DFT results

amorphous indium-zinc oxide (5:1 In:Zn), O atom (neighbours Zn at 2.08 Å (which has 4 O), In at 2.09 Å (5 O), In at 2.17 Å (5 O), In at 2.37 Å (6 O)), defect-free quenched configuration #1 | DFT-r2SCAN (remark: not checked against measurements; a learned potential made the glass) | initial-state O 1s core-level shift (CLS) from the mean O binding energy in the defect-free film: 0.59 eV
H adatom overlayer on Al-terminated CuAl2(001) (θ phase), surface cell area 1.46 nm² | r2SCAN+rVV10//rev-vdW-DF2 (remark: not checked against measurements) | integral formation energy per adsorbate at 0.7 nm⁻², referred to gaseous H2: -0.07 eV | integral formation energy per adsorbate at 2.7 nm⁻², referred to gaseous H2: -0.17 eV | integral formation energy per adsorbate at 5.5 nm⁻², referred to gaseous H2: -0.18 eV | integral formation energy per adsorbate at 8.2 nm⁻², referred to gaseous H2: -0.18 eV | integral formation energy per adsorbate at 10.9 nm⁻², referred to gaseous H2: -0.16 eV | integral formation energy per adsorbate at 19.2 nm⁻², referred to gaseous H2: -0.07 eV
the reaction Rh(cod)(Cp)* + O* → Rh(cod)* + cyclo[CH(O)CHCHCHCH]* on Rh(111), cod: 1,5-cyclooctadiene | r2SCAN+rVV10//rev-vdW-DF2 (remark: the same calculation in rev-vdW-DF2 missed its lab check; the energy of spin polarization is rev-vdW-DF2's; only an estimate, as no saddle converged; the slab's lower magnetic state isn't used) | transition-state energy relative to the separately adsorbed reactants: 1.10 eV
hydrogen-terminated Ge(110) surface, reaction SiHCl3(g) + H* → SiHCl2* + HCl(g) (exchange with a surface group; the two bonds swap partners) at a surface Ge atom, 1.36 nm² surface cell | transition-state theory on ωB97M-V//r2SCAN+rVV10 (remark: not checked against measurements) | log10 of the number of barrier crossings per second per free site from the gas at 1 Torr, 300 °C: -17.9 | log10 of the number of barrier crossings per second per free site from the gas at 1 Torr, 400 °C: -14.9 | log10 of the number of barrier crossings per second per free site from the gas at 1 Torr, 500 °C: -12.6 | log k (base 10, s⁻¹) referenced to the adsorbed state, T = 300 °C: -9.2 | log k (base 10, s⁻¹) referenced to the adsorbed state, T = 400 °C: -6.0 | log k (base 10, s⁻¹) referenced to the adsorbed state, T = 500 °C: -3.5
bare tungsten(110), reaction Hf(NMe2)4 → Hf(NMe2)3* + NMe2* (Hf(NMe2)4 = tetrakis(dimethylamido)hafnium) at a full inhibitor layer of butylamine (bound by BuNH2 → C4H10N* + ½ H2; 6.1 per nm²), 1.48 nm² slab cell, gas phase at 10 Pa | transition-state theory on optB88-vdW//r2SCAN+rVV10 (remark: not checked against measurements; a surface atom is drawn up, over an unknown barrier; from a constrained structure, not a true saddle; the final products' energy is unknown; with estimated vibrations) | log10 of the net rate per site in s⁻¹ at 150 °C, ignoring competing reactions: -111.8 | log10 of the net rate per site in s⁻¹ at 250 °C, ignoring competing reactions: -91.7 | log10 of the net rate per site in s⁻¹ at 350 °C, ignoring competing reactions: -78.1
MoH2Cp2 adsorbed on Mo(110) | rev-vdW-DF2 (remark: this method missed its lab check on binding energies; some starts fell apart, so it may be short-lived) | Gibbs free energy change on adsorption (harmonic) at 200 °C and 10 Pa: -1.68 eV | Gibbs free energy change on adsorption (harmonic) at 300 °C and 10 Pa: -1.39 eV | Gibbs free energy change on adsorption (harmonic) at 400 °C and 10 Pa: -1.10 eV
non-crystalline SiC hydrogenated to 42 at.% H (cell formula Si40C44H60), one triplet O2 molecule, at one supercell's bottleneck, with a closest O–H contact of 2.06 Å and its centre 1.3 Å from the nearest atom of the empty host | PBE0-D3(BJ) on r2SCAN+rVV10 geometries (remark: not checked against measurements; the glass is a bond-switching model; the search can miss sites where the gas takes an electron or reacts) | energy barrier for permeation from the gas phase to the highest saddle point on the most favourable path through the glass: 0.81 eV | diffusion energy barrier ΔE_diff (top of the easiest pathway through the glass, with the lowest-energy site as zero): 0.96 eV
amorphous Si3N4 slab terminated by F (4.3 per nm²) and NH (4.3 per nm²), full inhibitor layer of aniline (bound by aniline → C6H6N* + H*, opening a bond of the surface), in-plane cell area 1.16 nm², areal density of 3.4 molecules/nm² | ωB97M-V//r2SCAN+rVV10 (remark: r2SCAN+rVV10 missed its lab check on layers' densities and losses; one patch of a glass that a learned potential made; the slab has a lower form; this layer may not form) | average reaction energy per molecule: -1.32 eV | reaction energy for returning the most weakly bound molecule to the layer: -1.01 eV
zinc-blende InP (F-43m, cubic), Sn interstitial defect, at the lowest point of the migration energy curve | DFT-HSE06 (remark: a rival form or path lies close; the same calculation in r2SCAN missed its lab check) | isotropic elastic dipole in charge state +2 with the Fermi level at the VBM (positive for lattice expansion): 15.4 eV
amorphous SiO2 with 4.1×10¹⁴ OH/cm², reaction [C2H2N3]* + HfCl4 → Cl* + [C2H2N3]HfCl3 at a full inhibitor layer of 1,2,4-triazole (bound by triazole + OH* → C2H2N3* + H2O; 3.4 per nm²), 1.45 nm² supercell | optB88-vdW//r2SCAN+rVV10 (remark: not checked against measurements; an unconfirmed saddle; one patch of a glass that a learned potential made; the slab has a lower form) | ETS relative to the separated reactants: 0.13 eV | Ea from the adsorbed state: 1.68 eV
HfO2 in the polar orthorhombic Pca2_1 structure with La replacing 6.25% and Gd replacing 6.25% of the cations, charge-balanced by vacancies on 3.12% of the O sites, fully relaxed, one Hf28La2Gd2O62 special quasirandom structure (SQS), single-domain, x_1 along the long axis and x_3 along P, with P referenced to fluorite | DFT-HSE06 (remark: not checked against measurements; the polar phase is strongly distorted) | piezoelectric tensor component e33: -0.66 C m⁻² | piezoelectric tensor component e31: -0.45 C m⁻² | piezoelectric tensor component e32: -0.85 C m⁻² | piezoelectric tensor component e15: 0.02 C m⁻² | piezoelectric tensor component e24: 0.73 C m⁻²
Nb2O5 with an amorphous structure, one He atom, diffusion bottleneck of a single cell, in an Nb5O5 ring, centered 2.15 Å from the closest atom of the guest-free glass, closest contact d(He–O) = 2.26 Å | r2SCAN+rVV10 (remark: a learned potential made the glass) | hop length: 7.4 Å | largest net atomic displacement in the glass network on barrier crossing: 0.1 Å | migration energy Em for that individual jump from its shallower side, computed with coarser settings: 0.31 eV | single-hop migration barrier from the deeper site (coarser settings): 0.35 eV
C substituting for Si close to the interface of SiO2 with the polar 4H-SiC surfaces, 0.8 Å into the 4H-SiC from interface 1, the Si face, (0001), of 4H-SiC against SiO2, at a site bonded to 3 C + 1 O | DFT-r2SCAN (remark: one site in one model; shallow levels aren't counted; includes a wider rearrangement of the stack) | favored charge state with the Fermi energy at the 4H-SiC VBM: 2 e | stable charge q for a Fermi energy at the 4H-SiC conduction-band edge: -1 e
the gas-phase dissociative ionization e⁻ + Mo(C2H4)(CO) → Mo(CO)⁺ + C2H4 + 2 e⁻ | B2GP-PLYP-D3(BJ)//ωB97X-D3(BJ) (remark: not checked against measurements; a ground state's spin is unsure) | reaction threshold energy from thermochemistry at 0 K: 7.90 eV
amorphous indium-gallium oxide (1:1 In:Ga), O atom (bonded to 3 In and 1 Ga; 3.93 Å from the defect) at an O vacancy holding one H (charge -1; as H on metal; the missing O was bonded to 3 In; nearest metals In at 1.7 Å, In at 1.9 Å, In at 2.4 Å, Ga at 3.4 Å and In at 3.4 Å) | LAK on r2SCAN geometries (remark: such values missed their lab check; a learned potential made the glass; metals trap two of the electrons, and in HSE06 such forms are almost never as stable as charge +1) | oxygen-17 quadrupolar coupling C_Q: -3.45 MHz
the gas-phase protolysis Mo(CH2CHCH2)Cp(CO)2 + HI → Mo(CH2CHCH2)I(CO)2 + CpH | r2SCAN-D4//ωB97X-D3(BJ) (remark: the same calculation in ωB97M-V missed its lab check on activation energies; DFT didn't confirm the whole path; the saddle lies below the separated products; part of the path wasn't followed, so the barrier may be higher) | singlet TS enthalpy at 298 K with respect to the isolated reactants: 73.1 kJ mol⁻¹
hydroxylated m-ZrO2(-111) with 4.5 bridging OH/nm², reaction O-H* + RuCpEt(CO)2 → O-Ru(C5H5)(CO)2* + C2H6 (RuCpEt(CO)2 = dicarbonyl(cyclopentadienyl)(ethyl)ruthenium), 1.33 nm² supercell | rev-vdW-DF2//r2SCAN+rVV10 (remark: not checked against measurements) | reaction energy with the products still adsorbed, referenced to the separated reactants: -0.88 eV | net reaction energy with reactants and products at infinite separation: -0.64 eV | by-product desorption energy: 0.25 eV
aqueous [Ni(P2O7)(H2O)4]²⁻ ion, octahedral, triplet, ligand bound by 2 phosphoryl O; ligand, in any protonation state: pyrophosphate | ωB97M-V/SMD//B3LYP-D4 with 12 explicit outer waters | total outer-water charge (IAO): -0.62 e
CHCHCHCHC adsorbed on Al/Ir-terminated IrAl(110) | rev-vdW-DF2 | d(C_ads–Al_surf), shortest: 1.94 Å | d(C_ads–Ir_surf), shortest: 2.04 Å | maximum C-C bond length within the adsorbate: 1.48 Å | carbon–hydrogen bond length in the adsorbate: 1.10 Å
otherwise H-covered (000-1) surface of 4H-SiC, reaction C2H2(g) → C2H2* (addition to dangling bonds; one C atom bonds to the bare site) at a bare C atom, co-adsorbed H on an adjacent C, slab supercell with 0.98 nm² surface area per side | HSE06-D3(BJ)//r2SCAN+rVV10 with a ωB97M-V cluster correction (remark: r2SCAN+rVV10 missed its lab check on barriers) | activation barrier from the adsorbed state: 0.29 eV | ETS relative to separated reactants: 0.04 eV | reverse reaction barrier: 1.31 eV
a parallel bilayer of MoS2 midway between AbA BcB and AbA CaC stacking, under a vertical pressure of 2 GPa, sites lettered from the bottom, anions in capitals | rev-vdW-DF2 (remark: not checked against measurements; sensitive to the choice of valence shells) | relative stacking enthalpy (AbA BcB set to zero): 28.26 meV per unit cell | interlayer separation measured between the facing planes of atoms: 2.933 Å
gas-phase dissociation 2-C4F6⁻ → CF3CCCF2 + F⁻, parent molecule: hexafluoro-2-butyne | ωB97M-V//ωB97X-D3(BJ) (remark: not checked against measurements) | D(0 K): 2.48 eV
V3GeN (Cmcm, orthorhombic), r²SCAN meta-GGA geometry, axes labelled b, c, a from longest to shortest | DFT-PBEsol (remark: a lower, magnetic state may exist) | ⟨vF⟩: 2.75 ×10⁵ m/s
second transition state in the aqueous cleavage of the Si-C bond of Si(OH)F2-CH2SiH3 (a cluster model of SiC or SiCO) by water, 3 further explicit waters, in pure water, associative path; at this point: Si-C breaks and 2 H transfers | B3LYP-D4/C-PCM | Si–C(leaving group) distance: 2.031 Å | imaginary frequency magnitude: 655 cm-1
H2O impurity (one molecule, intact or as two OH) in amorphous 5:1:3 In-Ga-Zn oxide, Fermi level at the conduction band minimum, against water vapour | DFT-HSE06 (remark: a learned potential made the glass; not checked against measurements, and a related check on crystals missed; without dispersion) | standard deviation over sites beside voids of the formation energy (charge 0, as two hydroxyls): 0.34 eV | standard deviation over sites beside voids of the formation energy (charge 0, as a whole molecule): 0.29 eV
FE BaTiO3 (tetragonal, P4mm, (001) orientation) contacted on both sides by TiN(001) electrodes shorted together, 17 cation planes thick, ending in BaO, rock-salt TiN strained to fit the film, abrupt single-domain model | PBEsol on r2SCAN+rVV10 geometries (remark: the same calculation in r2SCAN+rVV10 missed its lab check; the electrode is strained by up to 6.1%; carriers spilled into the film in r2SCAN+rVV10, so barriers and fields reflect a pinned band edge, not the interface; includes any change in the interface's bonding) | change in electron barrier height on polarisation reversal (pointing away from the electrode minus towards it): -0.47 eV
Si(100)-(2×1), with one F on each dimer atom, etch step (*Si)SiF3 + F(g) → *Si• + SiF4(g) (F• breaking the last Si-Si back bond; once the site has reacted with 2 F2), 1.18 nm² cell | r2SCAN+rVV10 (remark: this method missed its lab check on barriers; no saddle was found; semilocal DFT tends to lower or remove radicals' barriers) | activation energy from the initial state: 0.00 eV
an O vacancy near the interface of monoclinic HfO2(001) on amorphous SiO2, 1.9 Å into the amorphous SiO2 from interface 2, at a site bonded to 2 Si | DFT-HSE06 (remark: one site in one model; shallow levels aren't counted; a nearby site is lower; a lower state of another sort isn't counted) | lowest-formation-energy charge state at the VBM of monoclinic HfO2: 2 e | stable q for EF = CBM of monoclinic HfO2: 0.00 e
Si:HfO2, tetragonal P42/nmc, 6.25% cation-site substitution, dopants ordered into adjacent cation planes in turn perpendicular to the polar-phase b axis, unstrained Hf30Si2O64 supercell | DFT (LDA) (remark: the same calculation in r2SCAN+rVV10 missed its lab check; functionals disagree widely) | ⟨ε^S⟩, static relative permittivity: 35.4 | lowest principal static dielectric constant at constant strain: 23.8 | intermediate principal low-frequency dielectric constant at constant strain, ionic plus electronic: 36.1 | largest principal static dielectric constant at fixed strain: 46.4
tin-doped ZrO2, monoclinic P21/c polymorph, 12.5% cation-site doping, fully relaxed, single Zr28Sn4O64 SQS | DFT-PBEsol (remark: not checked against measurements) | energy difference from the polar Pca2_1 phase, E − E(Pca2_1): -41.2 meV per formula unit
Ce-doped t-HfO2 (P42/nmc, 12.5% Ce on cation sites), lattice-matched to the polar phase's (111) plane under +2% biaxial strain, own minimum-energy orientation, cation disorder from a single Hf28Ce4O64 SQS | r2SCAN+rVV10 (remark: the tetragonal cell is distorted, and is tetragonal only on average) | effective coordination number of Ce: 7.4 | average bond length of Ce: 2.310 Å | effective coordination number of Hf: 6.5 | average bond length of Hf: 2.133 Å | effective coordination number of O: 3.3 | average bond length of O: 2.153 Å
A15 Zr3Hg, after r2SCAN structural relaxation | PBEsol + Boltzmann transport with a constant mean free path (remark: the same calculation in r2SCAN missed its lab check) | apparent carrier density 1/(e·abs(⟨RH⟩)) at 295 K: 1.16 ×10²² cm⁻³ | μ_Hall/ℓ (T = 295 K, MFP ℓ in nm): 3.39 cm²/(V s)